Computed values

Q: What does r2SCAN molecular dynamics give for the recoil ejection of SiCl3 from the surface of H-terminated Si(111) (one H per surface Si) after addition of 3.5 HCl per nm² (3.779 eV of recoil energy imparted along the outward normal to the entire SiCl₃ moiety, attached via 1 Si–Si bond with its Si lying 1.10 Å beneath the topmost atom, 1.15 nm² simulation cell, 0 K, single run)?
A: The maximum magnitude of the restoring force acting on the outgoing SiCl₃ is 2.10 eV/Å, the SiCl₃ height relative to its initial position at maximum force is 1.28 Å, the polar angle of the SiCl₃ flight direction upon escape from the surface is 34 °, the in-plane COM kinetic energy of the outgoing SiCl₃ as it escapes the surface is 0.04 eV, the internal (rotational + vibrational) kinetic energy of the ejected SiCl₃ as it comes clear is 0.05 eV and the E_kin of the slab at the instant the ejected SiCl₃ clears the surface is 0.69 eV.